Computed values

Task: estimate the GGA-PBEsol result for Ta2CrC2 [R-3m] (spins alternating (0001) planes).
Answer: average DOS within approximately ±0.4 eV of the Fermi level 0.561 states/eV per atom, maximum local spin moment 1.468 μ_B and energy referenced to the state obtained from a ferromagnetic (FM) initial guess -6.81 meV per Cr atom

Task: estimate the MACE-MPA-0+D3(BJ) (machine-learned potential) result for indium orthophosphate [I41/amd].
Answer: polycrystalline shear modulus in the Voigt-Reuss-Hill approximation 62.19 GPa, Hill-averaged Young's modulus 165.1 GPa, C11 234.8 GPa, C12 50.80 GPa, C13 145.8 GPa and C33 436.1 GPa

Task: estimate the GGA-PBEsol result for auricupride (AuCu3) (under uniaxial strain of +2% in the [001] direction).
Answer: min. optical phonon freq. at Γ (imag. as negative) 117.8 cm⁻¹

Q: What does optB88-vdW give for ZrPtS2Se2 [P2/m]?
A: The hole effective mass mh* harmonically averaged over directions is 0.544 mₑ.

Q: What does GFN1-xTB (tight binding) give for AlIn5P6 [P3m1]?
A: The min. optical phonon freq. at Γ (imag. as negative) is 30.33 cm⁻¹.

Q: What does r²SCAN give for Sc2InGaO6 [R3] (-1.5% uniaxial strain along [1-100]) (remark: without LO-TO splitting)?
A: The highest optical phonon frequency at Γ is 656 cm⁻¹.

When LaSn3 (Pm-3m) is measured, the formation enthalpy is -60.6 kcal/mol (AuCu3 type).
Q: What does r²SCAN give for AuCu3-type lanthanum tristannide?
A: The formation energy per atom is -0.56 eV/atom.

Task: estimate the GGA-PBEsol result for ordered Ge0.4Si0.6 [R-3m].
Answer: min. optical phonon freq. at Γ (imag. as negative) 58.05 cm⁻¹